Calculated properties

Formula & System & Functional & Remark & Ga 2p3/2 chemical shift referenced to the substrate's own Ga 2p3/2 line [eV] \\
\hline
bare, unpassivated amorphous InGaZnO₄ & surface Ga atom (bonded to 3 O, and to N of the adsorbate; 1.1 Å below the adsorbate-free surface's top heavy atom) beside intact adsorbed SiH(NMe2)3, at a coverage of 0.86/nm² & PBEsol ΔSCF on r2SCAN+rVV10 geometries & its lab check passed, but had no case like this; one small patch, and a learned potential made the glass; at best metastable, as a reacted form is lower; a bond of the surface opens & 0.57 \\